{"compound": "zirconium tetrachloride", "space_group": "Pca2_1", "method": "r2SCAN+rVV10", "band gap pressure coefficient [meV/GPa]": -113, "calculated volumetric deformation potential of the energy gap [eV]": 1.45, "calculated direct band gap deformation potential ∂Eg,dir/∂ln V [eV]": 1.54, "bulk modulus [GPa]": 12.8}
{"compound": "Au2 Ga4 Mg3", "space_group": "C2/m", "method": "r2SCAN", "L*": 86, "a* coordinate in CIELAB color space": 0.00, "CIE b*": 0.00, "metric chroma C*ab": 0.00}
{"compound": "Au1 Sb2 Se1", "space_group": "Pmmm", "method": "r2SCAN", "L*": 88, "a* coordinate in CIELAB color space": -2, "CIE b*": -2, "metric chroma C*ab": 3}
{"compound": "MgTaF6", "space_group": "C2/m", "method": "r2SCAN", "spin splitting between the valence band edges [eV]": 6.06, "conduction band edge splitting ΔEc between spin channels [eV]": 0.37}
{"compound": "Ba3 Na2 Pd1", "space_group": "Cmmm", "method": "r2SCAN", "nearest-neighbour bond length d(Ba–Pd) [angstrom]": 3.17, "NN Na–Na separation [angstrom]": 3.67}
{"compound": "Cs2 Mg2 Sn1 Te4", "space_group": "C2/m", "method": "r2SCAN+rVV10", "ΔE_hull [meV/atom]": 34, "cohesive energy Ec [eV/atom]": 3.09, "mass density [g/cm³]": 4.63, "E_form (SOC) [eV/atom]": -1.003}
{"compound": "Ge1 Na1 O4 Yb1", "space_group": "Pnma", "method": "r2SCAN", "Yb 5d orbital occupancy per atom": 1.1, "Yb 5d-band center vs. VBM (occupied states) [eV]": -2.94, "Yb 4f orbital occupancy per atom": 13, "Yb 4f-band center vs. VBM (occupied states) [eV]": -1.34, "Ge 4s orbital occupancy per atom": 0.5, "Ge 4s-band center vs. VBM (occupied states) [eV]": -6.76}
{"compound": "H1 Mn2 O4", "space_group": "Pmc2_1", "method": "r2SCAN+U", "electron effective mass along a [m0]": 1.8, "conduction-band effective mass along b [m0]": 5.9, "electron effective mass along c [m0]": 6.0}
{"compound": "C8H11N5O3", "space_group": "P-1", "method": "r2SCAN+rVV10", "mean Bader effective charge QB of C [e]": 1.00, "mean Bader effective charge QB of H [e]": 0.21, "mean Bader effective charge QB of O [e]": -1.25, "mean Bader effective charge QB of N [e]": -1.31}
{"compound": "Bi1 Sb1 Sc4 Se2", "space_group": "P2/m", "method": "r2SCAN", "Sb quadrupolar coupling constant CQ (absolute value) [MHz]": 8.99, "highest NQR transition frequency for Sb [MHz]": 2.63}
{"compound": "V2Sn", "space_group": "I4/mmm", "method": "r2SCAN", "modulus of rigidity [GPa]": 86.4, "elastic modulus [GPa]": 207, "Poisson coefficient": 0.20, "mass density [g/cm³]": 7.43, "bulk modulus [GPa]": 114, "universal anisotropy index A^U": 0.16}
{"compound": "Ag2 Ca1 F8", "space_group": "I422", "method": "HSE06", "calculated band gap [eV]": 3.4}